DFT results

Compound; System; Theory; Remark; Result
bare TiN(100) surface; "reaction Mo(CO)6 → Mo(CO)5* + CO* at a full inhibitor layer of benzenethiol (bound by PhSH → C6H5S* + ½ H2; 2.8 per nm²), less one molecule per cell,, 1.78 nm² periodic slab, gas held at 10 Pa"; transition-state theory on optB88-vdW//r2SCAN+rVV10; "not checked against measurements; the inhibitors move aside, over an unknown barrier; with estimated vibrations"; log10 of the reverse rate constant in s⁻¹ (250 °C) 4.8
pristine Cu(111); "reaction [C2H3O2]* + HfI4 → I* + [C2H3O2]HfI3* at a full inhibitor layer of acetic acid (bound by AcOH → C2H3O2* + ½ H2; 6.7 per nm²), 1.48 nm² periodic slab, gas held at 10 Pa"; transition-state theory on r2SCAN+rVV10; "not checked against measurements; a product has no bond to the surface, and might desorb; from a constrained structure, not a true saddle; the top may be a constrained point on the way into the layer; with estimated vibrations"; log10 of the reverse rate constant in s⁻¹ (250 °C) -2.2
bare Ru(0001); "reaction C4H11OSi* + H2 → SiMe3(OMe) + H* at a full inhibitor layer of methoxytrimethylsilane (bound by SiMe3(OMe) → SiC4H11O* + ½ H2; 2.5 per nm²), 1.57 nm² cell, gas at 10 Pa"; transition-state theory on rev-vdW-DF2//r2SCAN+rVV10; "r2SCAN+rVV10 missed its lab check on layers' densities and losses; a barrierless path may exist; a higher saddle may lie on the way; some of the layer's molecules broke further as it was packed"; "log10 of the reverse rate constant in s⁻¹ (250 °C) 5.6; log10 of the reaction probability per collision (250 °C) -4.0"
pristine W(110); "reaction MoF6 → MoF5* + F* at a full inhibitor layer of (dimethylamino)trimethylsilane (bound by SiMe3(NMe2) → SiC5H14N* + ½ H2; 2.0 per nm²), 1.48 nm² periodic slab, gas held at 10 Pa"; transition-state theory on optB88-vdW//r2SCAN+rVV10; "not checked against measurements; an unconfirmed saddle; the inhibitors move aside, over an unknown barrier; with estimated vibrations"; "log10 of the reverse rate constant in s⁻¹ (400 °C) 6.8; log10 of the reaction probability per collision (400 °C) 0.0"
amorphous HfO2 surface with an OH density of 6.7 nm⁻²; reaction O-H* + Y(MeCp)3 → O-Y(MeCp)2* + MeCpH (Y(MeCp)3 = tris(methylcyclopentadienyl)yttrium), 1.19 nm² periodic slab, gas held at 10 Pa; transition-state theory on HSE06-D3(BJ)//r2SCAN+rVV10; "r2SCAN+rVV10 missed its lab check on sticking probabilities; a lower path may exist; one patch of a glass that a learned potential made"; "log10 of the reverse rate constant in s⁻¹ (250 °C) 9.6; log10 of the reaction probability per collision (250 °C) 0.0"
amorphous Al2O3 surface with an OH density of 7.2 nm⁻²; "reaction O-H* + GaCl3 → O-GaCl2* + HCl at a full inhibitor layer of (dimethylamino)trimethylsilane (bound by SiMe3(NMe2) + H* → SiC3H9* + C2H7N; 2.7 per nm²), 1.11 nm² periodic slab, gas held at 10 Pa"; transition-state theory on HSE06-D3(BJ)//r2SCAN+rVV10; "not checked against measurements; one patch of a glass that a learned potential made; the slab has a lower form; with estimated vibrations"; "log10 of the reverse rate constant in s⁻¹ (250 °C) 8.7; Arrhenius activation energy of desorption of the gaseous product (250 °C) 0.26 eV; log10 of the rate constant of desorption of the gaseous product in s⁻¹ (250 °C) 12.4"
pristine Mo(110); "reaction C2H5S* → C2H5* + S* at a full inhibitor layer of diethyl disulfide (bound by Et2S2 → 2 C2H5S*; 2.6 per nm²), cell footprint 1.54 nm²"; transition-state theory on r2SCAN+rVV10; "this method missed its lab check on layers' densities and losses; the products may lie far above their lowest places; with estimated vibrations"; log10 of the reverse rate constant in s⁻¹ (250 °C) 1.2